[r²SCAN] tetragonal W₄Rh₅Zn in P4/mmm, (110) slab, 5.8 Å film: work function = 4.68 eV
[HSE06+D3] trigonal HfSn₄Se₁₀ in P-3m1, sulfur at the selenium position (site 2 of 5), 2.5% S: lattice constant a = 3.794 Å, lattice constant c = 31.76 Å, mean distance from the doped site to its 3 nearest neighbours = 2.550 Å, change in volume per atom = -0.121 %
[r²SCAN] orthorhombic CaMn₂NAs in Cmcm, neutral manganese on the calcium site, 30-atom cell: mean outward shift of the defect site's first shell of neighbours = -0.027 Å, largest shift of a host atom = 0.165 Å
[WC] rhombohedral Mg₅Zn in R32, aluminum at the zinc position, 1 in 8 (remark: doubtful: it includes the strain energy of another functional's geometry): substitution energy = 0.03 eV